Simulation summary

compound & space group & system & functional & result \\
\hline
SnGe6C & P3m1 & +3% uniaxial strain along [0001] & PET-MAD-S 1.6 (machine-learned potential) & strain energy 8.955 meV atom⁻¹; uniaxial normal stress (compression negative) 4.377 GPa \\
Zn2AsI & R3m & +2% biaxial strain in the (0001) plane & PBEsol & cell parameter a 4.239 angstrom; lattice parameter c 21.21 angstrom; volumetric mass density 5.019 g/cm³; average distance from each atom to its closest neighbor 2.486 angstrom; shortest As–X distance (X in the first shell) 2.345 angstrom; longest As–X distance (X = first-shell neighbor) 2.449 angstrom \\